Calculated properties

a free-standing (112) film of 16 cation layers cut from tetragonal (P42/nmc) ZrO2, indexed on a 3.6 × 3.6 × 5.2 Å cell, bare | r²SCAN+rVV10 (remark: not checked against measurements) | surface energy σ (mean of both faces) 1.91 J/m^2 | E_rel (reference: bulk monoclinic P21/c) 336.0 meV per cation | total energy of the corresponding bulk phase relative to the bulk m-phase (P21/c) 60.9 meV per cation | absolute difference in E_vac between the top and bottom surfaces 0.01 eV